First-principles data

## InLaAg2Si in I4mm, #107
DFT (r2SCAN) results
c-axis resistivity–mean free path product: 12.57 10⁻¹⁶ Ω m²

## Ir2BaP2 in I4/mmm, #139
DFT (PBEsol) results
c-axis resistivity–mean free path product: 13.87 10⁻¹⁶ Ω m²

## Mg2BaGe2 in I4/mmm, #139, with the lattice vectors of BaMg2Au2
DFT (r2SCAN) results
c-axis resistivity–mean free path product: 25.29 10⁻¹⁶ Ω m²

## AlScSi in I4/mmm, #139, with the lattice vectors of ScAlGe
DFT (PBEsol) results
c-axis resistivity–mean free path product: 14.36 10⁻¹⁶ Ω m²

## CoRuLaAs2 in I-4m2, #119
DFT (r2SCAN) results
c-axis resistivity–mean free path product: 13.60 10⁻¹⁶ Ω m²

## Ir2SrAs2 in I4/mmm, #139
DFT (r2SCAN) results
c-axis resistivity–mean free path product: 12.31 10⁻¹⁶ Ω m²

## Pt2Te in P63/mmc
DFT (PBEsol) results
c-axis resistivity–mean free path product: 8.451 10⁻¹⁶ Ω m²

## Zn2Ir2La in I4/mmm, #139
DFT (PBEsol) results
c-axis resistivity–mean free path product: 14.91 10⁻¹⁶ Ω m²

## PtCuSrGe2 in I-4m2, #119
DFT (r2SCAN) results
c-axis resistivity–mean free path product: 13.12 10⁻¹⁶ Ω m²

## Al2CuIr in P-6m2, #187, with the lattice vectors of NiCuAl2
DFT (PBEsol) results
c-axis resistivity–mean free path product: 6.691 10⁻¹⁶ Ω m²

## niobium(II) oxide in Pm-3m, #221, under uniaxial strain of +1% in the [111] direction
DFT (PBEsol) results
c-axis resistivity–mean free path product: 10.29 10⁻¹⁶ Ω m²
elastic strain energy: 1.130 meV/atom
applied uniaxial stress (σ > 0 for tension): 2.976 GPa

## Al2MgZn2 in I4/mmm, #139
DFT (r2SCAN) results
c-axis resistivity–mean free path product: 31.37 10⁻¹⁶ Ω m²

## CaCd2Ag2 in I4/mmm, on the lattice of CaAu2Ag2
DFT (r2SCAN) results
c-axis resistivity–mean free path product: 10.10 10⁻¹⁶ Ω m²

## Cu2Ti2C in R-3m, #166, with the lattice vectors of Ti2Au2C
DFT (r2SCAN) results
c-axis resistivity–mean free path product: 23.22 10⁻¹⁶ Ω m²

## AlVHf in P4/nmm, #129
DFT (PBEsol) results
c-axis resistivity–mean free path product: 16.29 10⁻¹⁶ Ω m²

## IrCaGe3 in I4mm, #107
DFT (r2SCAN) results
c-axis resistivity–mean free path product: 13.49 10⁻¹⁶ Ω m²

## VYB4 in P6/mmm, #191
DFT (r2SCAN) results
c-axis resistivity–mean free path product: 33.33 10⁻¹⁶ Ω m²

## InSr2BaO in P4/mmm, #123
DFT (r2SCAN) results
c-axis resistivity–mean free path product: 32.38 10⁻¹⁶ Ω m²

## InMg2Rh3 in P4/mmm, #123
DFT (r2SCAN) results
c-axis resistivity–mean free path product: 12.68 10⁻¹⁶ Ω m²

## AgZnZr in P4/nmm, #129
DFT (r2SCAN) results
c-axis resistivity–mean free path product: 13.18 10⁻¹⁶ Ω m²

## CuAuSn in I4mm
DFT (PBEsol) results
c-axis resistivity–mean free path product: 14.33 10⁻¹⁶ Ω m²
Poisson's ratio from the Hill-averaged bulk and shear moduli: 0.392

## BaZn2AgSi in I4mm
DFT (r2SCAN) results
c-axis resistivity–mean free path product: 17.81 10⁻¹⁶ Ω m²

## ZnAu2AlBa in I-4m2, #119, with the lattice vectors of BaMgAu2Zn
DFT (r2SCAN) results
c-axis resistivity–mean free path product: 30.75 10⁻¹⁶ Ω m²

## PtIr in P4/mmm, #123
N12 results
c-axis resistivity–mean free path product: 3.503 10⁻¹⁶ Ω m²